Calculated properties

compound & space group & system & method & remark & result \\
\hline
I adatom on Si-terminated IrSi(011) (b < a < c setting) with 2.5 CH2CHCH2 nm⁻² preadsorbed & - & surface cell area 1.57 nm² & rev-vdW-DF2 & this method missed its lab check on clean surfaces & adsorption energy (negative values indicate binding) -2.51 eV; weakening of adsorption relative to the clean surface (positive if weaker) 0.04 eV \\
amorphous GeS2 & - & reaction Ge-S + HCl → Ge-Cl + H-S of one molecule with one Ge-S bond, at one 2.15 Å bond picked for a low transition state, with the attacked Ge bonded to 3 S, and the leaving S to 2 Ge at an angle of 105° to the bond, before the molecule comes & r2SCAN+rVV10 & a learned potential made the glass & Bader atomic charge Q of the attacked germanium centre 1.31 e; leaving S Bader charge -0.62 e \\
gas-phase protolysis Rh(hfac)(CO)2 + CH3CH(CH3)OH → Rh(CH3CH(CH3)O)(CO)2 + Hhfac & - & Hhfac: hexafluoroacetylacetone (enol), hfac: hexafluoroacetylacetonate & transition-state theory with Eckart tunneling on PBE0-D3(BJ)//ωB97X-D3(BJ) & the same calculation in ωB97M-V missed its lab check on rates; a lower saddle may exist & log10 k_HPL at 100 °C (k in cm³/molecule/s) -34.5; log10 k_HPL at 200 °C (k in cm³/molecule/s) -30.5; log10 k_HPL at 300 °C (k in cm³/molecule/s) -27.9; log10 k_HPL at 400 °C (k in cm³/molecule/s) -26.0 \\
HfZrO4 & Pc & tantalum-nitrogen pair (Ta_Hf–N_O), polar orthorhombic polymorph, (001) planes occupied alternately by hafnium and zirconium, net charge -1, electron spin 1/2, at the oxygen position averaging 2.19 Å from 2 Hf and 2 Zr, symmetry close to C1 & HSE06 & - & total net spin on hafnium atoms 0.02 electrons; total net spin on nitrogen atoms 0.02 electrons; total net spin on oxygen atoms 0.21 electrons; total net spin on tantalum atoms 0.66 electrons; total net spin on zirconium atoms 0.10 electrons \\
an O vacancy near the interface of amorphous ZrO2 on amorphous SiO2 & - & 2.0 Å into the amorphous ZrO2 from interface 2, at a site bonded to 3 Zr & HSE06 & one site in one model; the glass itself may hold the carrier; a lower structure may be missing; this method missed its lab check; includes rebonding & mass-weighted distortion ΔQ (+2/0) 10.3 amu^½ Å \\
Zn2SnO4 (P4122) doped with In on 3.12% of the Zn sites (7.7×10²⁰ cm⁻³) & - & neutral dopant in a periodic supercell, site coordinated by 6 O, undoped r2SCAN lattice parameters, site symmetry 2, without SOC & r2SCAN & not checked against measurements; another form is close in energy, and other methods may prefer it & Fermi velocity relative to that of the undoped band, corrected for supercell zone folding 1; spectral weight retained by the unfolded band at E_F 99 %; In character of the band at the Fermi surface 2.1 %; host band weight on the substitution site before doping (at the Fermi surface) 0.6 % \\
Si(100)(2×1) with two H atoms per dimer (one on each Si) & - & etch step (*Si)2(*SiH)SiF + HF(g) + H2O(g) → (*Si)(*SiH)SiF2 + *SiH + H2O(g) (HF breaking the Si-Si back bond, with H2O as the proton's relay; doped with P; P in place of a subsurface Si, two bonds from the site), 1.18 nm² surface cell & transition-state theory on RPBE//r2SCAN+rVV10 & r2SCAN+rVV10 missed its lab check on barriers; a state is metallic, and so sensitive to the k-mesh; for very heavy doping, and the dopant's effect is uncertain by about 0.1 eV & log₁₀ of the surface reaction rate constant k (s⁻¹) from the adsorbed state at 25 °C -8.7 \\
TaB2 & P6/mmm & Cl bound to the B vacancy & r2SCAN & not checked against measurements; the real crystal is probably full of vacancies, unlike this ideal one; the small cell strains the interstitial, raising its energy & log₁₀ c_v for 50% Cl trapping at 100 °C (c_v in vacancies per host atom) -34.1; log₁₀ c_v for 50% Cl trapping at 400 °C (c_v in vacancies per host atom) -19.4; log₁₀ c_v for 50% Cl trapping at 800 °C (c_v in vacancies per host atom) -12.5 \\
wurtzite AlN & P6_3mc & carbon replacing aluminum, spin-polarized, total moment 1 μB at charge state -2 and 0 μB at charge state -3, not the lowest-energy structure but a metastable one at charge state -3 & HISS & it has rearranged away from the named sites; one charge is never the lowest (negative U); such values missed their lab check & optical ionization energy (vertical) for electron detrapping from charge -3 2.38 eV; vertical transition energy for radiative hole capture, initial charge state -3 4.24 eV \\
θ-Al2O3 & C2/m & silicon-hafnium pair (Si_Al–Hf_Al), defect charge -1, electron spin 1/2, sites Al (CN 4, ⟨Al–O⟩ = 1.77 Å) and Al (CN 6, ⟨Al–O⟩ = 1.93 Å), point symmetry close to Cs & DD-PBE0 on HSE06 geometries & - & total net spin on aluminum atoms 0.36 electrons; total net spin on hafnium atoms 0.31 electrons; total net spin on oxygen atoms 0.33 electrons; total net spin on silicon atoms 0.01 electrons \\
Mg3CdTe4 & P-43m & antimony replacing cadmium, chemically ordered alloy & DD-RSH-CAM & spin-orbit coupling matters here, and is left out; a charge may not be stable & (2+/3+) defect level above the top of the valence band 0.02 eV; (2+/3+) defect level below the bottom of the conduction band 3.34 eV; (2-/-) defect level above the top of the valence band 3.28 eV; (2-/-) defect level below the bottom of the conduction band 0.08 eV \\
O-site N near the a-HfO2/a-InGaZn4O7 interface & - & mixed Ga/In/Zn coordination (1/1/2), 6.5 Å inside a-InGaZn4O7 from interface 2 & TASK & one site in one model; a metastable level in HSE06; the glass itself may hold the carrier; the same calculation in HSE06 missed its lab check & defect level (0/-1) above E_V of a-InGaZn4O7 0.69 eV \\
o-HfO2 & Pca2_1 & tantalum-magnesium pair (Ta_Hf–Mg_Hf), charge 0, spin 1/2, about C1 symmetry, nucleus: Ta with 7 O at 1.86 to 2.22 Å, part of the defect, 3.49 Å from the atom with the most spin & PBEsol on HSE06 geometries & transition-metal guests' couplings missed their lab check; this charge is never the stable one; the PAW potential made test molecules' isotropic parts too large; the electron may be partly the host's own; the isotropic part lacks core polarization & isotropic part a_iso of the ¹⁸¹Ta hyperfine tensor -1.41 MHz \\
NbSi2 & P6_222 & vacancy-assisted hafnium migration, on the Nb sublattice, in a pair with one Nb vacancy & r2SCAN & - & Q_B(Hf, TS) from Bader charge analysis 1.34 e; local magnetic moment on Hf in the transition state 0 μB; saddle-point relaxation volume 8.5 Å3; minimum Hf-Si distance at the transition state 2.60 angstrom; minimum Hf-Nb distance at the transition state 3.24 angstrom \\
H_i in amorphous SnO2 & - & - & HSE06 (relaxed in HSE06) & a learned potential made the glass; not checked against measurements; only 4 of 18 sites gave a value; in r2SCAN it would probably ionise first at some sites; a larger cell would probably lower r2SCAN's barrier at some sites & site-to-site standard deviation of the minimum single-hop barrier from metal-bound H to a hydroxyl, q = -1 0.44 eV \\
short-circuited Al(111)/wurtzite AlN(0001)/Al(111) capacitor & - & 12-cation-layer film, fcc Al electrodes strained to the film's lattice, monodomain, sharp interfaces & HSE06 band edges on the r2SCAN+rVV10 line-up & this method missed its lab check; an electrode reconstructed & electron SBH at the interface on the tail side of the polarization vector 2.33 eV; n-type SBH (polarization into the interface) 2.44 eV; φ_Bp at the interface where P points from the electrode into the film 3.35 eV; hole Schottky barrier height with polarization pointing toward the interface 3.23 eV \\
(CH3)2NNH2* to N(CH3)2* + NH2* conversion on a chd-precovered Ru(0001) surface (1.9 chd per nm²) & - & 1.59 nm² cell, chd: 1,3-cyclohexadiene & harmonic transition-state theory on RPBE//rev-vdW-DF2 & may be too fast, as any rise to the separated fragments isn't counted; the reactant is unbound in this method, so this means little & log10(k_1/s⁻¹), forward step, T = 200 °C 10.4; log10(k_1/s⁻¹), forward step, T = 300 °C 10.9; log10(k_1/s⁻¹), forward step, T = 400 °C 11.3 \\
the aqueous cleavage of the Ge-Si bond of GeH2(SiH3)-SiH3 (a cluster model of SiGe) by HF & - & 1 further explicit water, etchant at 1 mol/L, direct path with no adduct & r2SCAN-D4/SMD//B3LYP-D4 & this method missed its lab check & Gibbs free energy of the reactant complex relative to the separated reactants at 25 °C 28.5 kJ/mol; free energy at 25 °C of the bond-cleaved intermediate with a new group on the centre, relative to the isolated reactants 226.5 kJ/mol; ΔG of TS2 vs. separated reactants (H transfer, 25 °C) 237.7 kJ/mol; product-complex free energy at 25 °C, referenced to the free reactants 22.8 kJ/mol \\
low-density amorphous InGaZnO4 (5.24 g/cm³) & - & In atom (bonded to 6 O; to 5 O without the defect; 2.60 Å from the defect) at interstitial H (charge +1; as a hydroxyl; nearest metals Ga at 2.4 Å, In at 2.6 Å, Zn at 2.7 Å, Ga at 2.9 Å and Zn at 3.4 Å) & LAK on r2SCAN geometries & such values missed their lab check, which had only other elements; a learned potential made the glass; the sign means little, as η is near 1 & nuclear quadrupole interaction constant C_Q(¹¹⁵In) 241 MHz \\
zinc-blende ZnSe & F-43m & Fe on Zn's site, net spin 5 μB at charge +1 and 4 μB at charge 0 & HISS + one-dimensional multiphonon theory with HSE06 coupling & such values missed their lab check badly, and real capture can be far faster & hole trapping cross-section at 300 K, direct multiphonon mechanism, trap charge 0 before capture 1.4e-16 cm² \\
clean Cu(111) & - & surface Cu atom (bonded to 9 Cu, and to Cl and Al of the adsorbate; 0.1 Å above the adsorbate-free surface's top heavy atom) beside the adsorbed product of the step AlCl3 → AlCl2* + Cl*, coverage 1.14 × 10¹⁴ cm⁻² & RPBE ΔSCF on r2SCAN+rVV10 geometries & its lab check passed, but had no case like this; the product may have lower forms & Cu 2p3/2 core-level binding energy (CLBE, Fermi-level reference, aligned to one measured peak) 932.54 eV; Cu 2p3/2 core-level shift with respect to the substrate line -0.27 eV \\
gaseous Mn(iPr-amd)2 & - & name: bis(N,N'-diisopropylacetamidinato)manganese & G0W0@ωB97X-D3(BJ)//ωB97X-D3(BJ) & not checked against measurements & binding energy of the occupied level numbered 7 from the HOMO, degenerate sets counted once 9.7 eV; binding energy of the occupied level numbered 8 from the HOMO, degenerate sets counted once 10.1 eV; binding energy of the occupied level numbered 9 from the HOMO, degenerate sets counted once 10.5 eV; binding energy of the occupied level numbered 10 from the HOMO, degenerate sets counted once 10.5 eV; binding energy of the occupied level numbered 11 from the HOMO, degenerate sets counted once 10.8 eV; binding energy of the occupied level numbered 12 from the HOMO, degenerate sets counted once 10.8 eV \\
oxygen vacancy with 2 incorporated hydrogen atoms near the interface of monoclinic HfO2(001) on amorphous SiO2 & - & 5.9 Å from interface 1, on the monoclinic HfO2 side & r2SCAN & one site in one model; one charge is only metastable; the passivant doesn't stay bonded at the defect; its depth differs with its charge; the same calculation in HSE06 missed its lab check & +3/+2 transition energy with respect to the valence-band top of monoclinic HfO2 -0.77 eV \\
an In vacancy with added 3 H near the interface of amorphous HfO2 on amorphous In2O3 & - & 3.0 Å into the amorphous In2O3 from interface 1 & HSE06 & one site in one model; includes a wider rearrangement of the stack; an unsure charge correction; not checked against measurements & binding energy of 3 H relative to free atoms (positive = bound), with the Fermi level at the valence band maximum of amorphous In2O3 17.71 eV; binding energy of 3 H relative to free atoms (positive = bound), with the Fermi level at midgap of amorphous In2O3 14.45 eV \\